Compound & Space group & Case & Theory & Remark & Result \\
\hline
lanthanum monobromide & R$\bar{3}$m & - & r²SCAN+rVV10 & - & magnetic moment 0.0 μB/atom \\
nitrosyl fluoroborate & Cm & - & BSE on r²SCAN & - & linear dichroism of the N K edge 25.959 Mb; depth of the N K edge's first peak under the conduction band by the Bethe-Salpeter equation 8.4 eV \\
CuSiY & P$\bar{6}$m2 & - & r²SCAN & - & phonon-limited resistivity at 300 K along the best direction in r2SCAN 21.50 μΩ cm; ratio of the highest to the lowest resistivity by direction in r2SCAN 1.59; phonon-limited resistivity at 77 K by Ziman's formula in r2SCAN 3.46 μΩ cm; rise of the phonon-limited resistivity with temperature at 300 K in r2SCAN 0.373 % per K; Drude lifetime of the electrons at 300 K in r2SCAN 10.5 fs; plasma energy in r2SCAN 4.35 eV \\
Cl$_{6}$MgMn & R3 & - & r²SCAN+rVV10 & the magnetic order is undecided & magnetic moment 0.4 μB/atom \\
mercury hydroxyfluoride & Pmn2$_{1}$ & - & optB86b-vdW & - & density 7.78 g/cm³ \\
AsBiS$_{2}$Te & R3m & - & r²SCAN+rVV10 & - & volume 26 Å³/atom \\
Bi$_{2}$CdCl$_{2}$S$_{3}$ & C2/m & - & HSE06 & - & calculated least direct gap 2.20 eV \\
O$_{3}$Rb$_{2}$Th & C2/m & - & a calculation of effective masses (r²SCAN on HSE06's structure, without spin-orbit coupling) & - & mean hole mass in r2SCAN 4.53 mₑ; density-of-states mass of the electrons 0.50 mₑ; electron mass in the lightest direction 0.48 mₑ; electron mass in the heaviest direction 0.53 mₑ; electrons' distance to the next band at their edge 1.54 eV; density-of-states mass of the holes 10.39 mₑ \\
SrAl6Si4 & R-3c & - & PBEsol & - & density 3.02 g/cm³; states at Fermi level 0.51 per eV per atom \\
lithium monoboride & R$\bar{3}$m & - & phonons alone in r²SCAN, at 300 K & - & mean free path of electrons at 300 K in r2SCAN 9.5 nm \\
LiNaO$_{2}$ & P6$_{3}$/mmc & - & HSE06 & - & calculated least direct gap 3.71 eV \\
HfSBr2 & Immm & - & r²SCAN+rVV10 & - & volume 28 Å³/atom \\
AlCaPd & Cmcm & - & r²SCAN & - & magnetic moment 0.0 μB/atom \\
Cl$_{5}$Cs$_{3}$I$_{2}$Sn$_{2}$ & I4/mmm & - & r²SCAN+rVV10 & - & volume 38 Å³/atom \\
KPd$_{2}$Sb$_{2}$ & I4/mmm & - & r²SCAN & - & volume 24 Å³/atom \\
Ba$_{2}$HfS$_{4}$ & I4/mmm & - & r²SCAN+rVV10 & - & density-of-states mass of the electrons 0.91 mₑ; electron mass in the lightest direction 0.19 mₑ; electrons' distance to the next band at their edge 1.02 eV; density-of-states mass of the holes 2.22 mₑ; hole mass in the lightest direction 0.56 mₑ; hole mass in the heaviest direction 1.74 mₑ \\
lithium orthomolybdate & I$\bar{4}$ & - & r²SCAN & - & electronic permittivity 2.79; lowest optical vibration at Γ 196 cm⁻¹; highest vibration at Γ, with the longitudinal shift 924 cm⁻¹ \\
niobium(III) nitride & R$\bar{3}$m & - & PBEsol & - & magnetic moment 0.0 μB/atom \\
scheelite LuLF & - & temperature: 300 & r²SCAN & - & lattice thermal conductivity in its best direction at 300 K by the Boltzmann equation in r2SCAN 6.17 W/(m K); mean lattice thermal conductivity with one isotope of each element at 300 K by the Boltzmann equation in r2SCAN 5.33 W/(m K); share of the heat-carrying phonons' scattering that is by four-phonon collisions at 300 K by the Boltzmann equation in r2SCAN 6 %; free path beyond which half of the heat is carried at 300 K by the Boltzmann equation in r2SCAN 41.2 nm \\
Zn(NO3)2 & Pa-3 & - & r²SCAN+rVV10 & - & volume 11 Å³/atom \\
thiospinel MgS$_{4}$Zr$_{2}$ & - & - & r²SCAN & - & formation energy -1.7 eV/atom \\
Na$_{2}$PdSn$_{2}$ & I4$_{1}$/amd & - & r²SCAN & - & width of the hyperbolic range of photon energy 0.00 eV; chroma C* 2; lightness L* 73; redness a* 1; yellowness b* -1; least plasma energy over polarisations 4.48 eV \\
LiAuI4 & P21/c & - & r²SCAN+rVV10 & - & density-of-states mass of the electrons 1.19 mₑ; electron mass in the lightest direction 0.46 mₑ; electron mass in the heaviest direction 2.95 mₑ; electrons' distance to the next band at their edge 0.78 eV; density-of-states mass of the holes 3.52 mₑ; hole mass in the lightest direction 1.21 mₑ \\
O$_{2}$SSeTh$_{2}$ & P4/nmm & temperature: 300 & r²SCAN & - & share of the heat-carrying phonons' scattering that is by four-phonon collisions at 300 K by the Boltzmann equation in r2SCAN 4 %; free path beyond which half of the heat is carried at 300 K by the Boltzmann equation in r2SCAN 25.2 nm \\
B$_{2}$F$_{8}$NaRb & P$\bar{3}$ & - & r²SCAN & - & electronic permittivity 1.71; lowest optical vibration 62 cm⁻¹; highest vibration at Γ, with the longitudinal shift 1148 cm⁻¹; polar coupling factor 1/ε∞ − 1/ε0 0.312 \\
O$_{6}$RbTe$_{2}$Y & Pnma & - & r²SCAN & - & density 4.80 g/cm³; energy above competing phases -34 meV/atom; cohesive energy 4.68 eV/atom \\
CInTi$_{2}$ MAX phase & - & element: In & PET-MAD, harmonic (on a structure that the potential relaxed and DFT didn't) & - & lowest optical phonon at Γ (negative if imaginary) by a learned potential 70 cm⁻¹; highest phonon at Γ without the LO shift by a learned potential 616 cm⁻¹; lowest phonon among the waves that double the cell (negative if imaginary) by a learned potential 44 cm⁻¹; most imaginary phonon (negative, or 0 if there is none) by a learned potential 0 cm⁻¹; top of the phonon spectrum by a learned potential 636 cm⁻¹; mean phonon frequency by a learned potential 303 cm⁻¹ \\
Sc4NI5 & C2/m & - & r²SCAN+rVV10 & - & volume 27 Å³/atom \\
NiSi$_{3}$Y & Cmmm & wavelength: 200, thickness: 10 & r²SCAN, from the optical spectrum & - & plasma energy of the free electrons 4.19 eV \\
iodine dioxide fluoride & C2 & - & DD-r²SCANH with spin-orbit coupling & - & calculated band gap 4.7 eV \\
Bi$_{2}$ClLuO$_{4}$ & P4/mmm & - & HSE06 & - & calculated least direct gap 2.75 eV \\
C$_{3}$CdHfN$_{6}$ & P$\bar{6}$c2 & - & r²SCAN & - & volume 15 Å³/atom \\